First-principles data

We ran PBEsol on orthorhombic Ba5SrTi4O14 (Amm2, #38) and found that its ΔE_mix vs. I4/mmm Sr3Ti2O7 and I4/mmm Ba3Ti2O7 is 5.291 meV per atom.
We ran r²SCAN on Ba2SrTi2O7 (Cmmm) and found that its ΔE_mix vs. I4/mmm Sr3Ti2O7 and I4/mmm Ba3Ti2O7 is 8.592 meV per atom.